Calculated properties

gaseous IrI3⁻, doublet, anion of: iridium triiodide
functional: ωB97X-D3(BJ)
remark: a ground state's spin is unsure
length of the shortest bond between central Ir and ligand I: 2.521 Å
maximum centre-to-ligand Ir–I distance: 2.549 Å
I-Ir-I bond angle (min.): 96 deg
θ_max(I–Ir–I): 168 deg

otherwise clean GaN(10-10), strained by −3.0% in its plane, reaction CH3* + H* → CH4(g) (recombinative desorption) at two bonded surface atoms (Ga-CH3 and N-H), 1.24 nm² cell
functional: transition-state theory on r2SCAN+rVV10
remark: this method missed its lab check on barriers
log10(k/s⁻¹) at 700 °C: 1.0
log10(k/s⁻¹) at 900 °C: 3.1
log10(k/s⁻¹) at 1100 °C: 4.6

Si(111) capped by a monolayer of F, one on each topmost Si, etch step (*Si)3SiF + H(g) → (*Si)2SiHF + *Si• (H• breaking the Si-Si back bond), 1.15 nm² surface cell
functional: r2SCAN+rVV10
remark: its electronic state is in doubt
new Si–H bond length in the product: 1.49 Å

InGaZnO4 [P2/m], Ga on Zn's site next to Zn on Ga's site, Ga and Zn ordered in rows, charge +1, spin 1/2, about C1 symmetry, nucleus: Ga with 5 O at 1.88 to 2.01 Å, 1.95 Å from the atom with the most spin
functional: r2SCAN on HSE06 geometries
remark: the isotropic part lacks core polarization; in a test radical the isotropic part was over 25% off the all-electron value
isotropic hf interaction constant a of ⁶⁹Ga: -60.5 MHz
anisotropic part (A∥ − a_iso)/2 of the ⁶⁹Ga hyperfine interaction: -0.97 MHz

CH2CH(C)O adsorbed on Rh(211)
functional: RPBE//rev-vdW-DF2
remark: the same calculation in rev-vdW-DF2 missed its lab check
energy of formation from CH4(g), H2O(g) and H2(g): 4.57 eV

gas-phase dissociative ionization e⁻ + InH3(py) → InH3⁺ (as loosely held pieces) + pyridine + 2 e⁻, py: pyridine
functional: r2SCAN-D4//ωB97X-D3(BJ)
remark: not checked against measurements
thermochemical threshold at 0 K: 10.35 eV

wurtzite-phase ZnO with an uncompensated oxygen vacancy concentration of 2.08% of O sites, Zn48O47 supercell, zero stress
functional: HSE06
remark: this method missed its lab check
computed band-gap energy (counting any defect levels): 2.16 eV

an O vacancy with added N near the interface of amorphous Al2O3 on bixbyite In2O3(001), 5.2 Å into the amorphous Al2O3 from interface 1
functional: HSE06
remark: one site in one model; this method missed its lab check
isotropic hyperfine coupling constant A_iso of the 14N nucleus with the most spin density, charge state +2: 36.3 MHz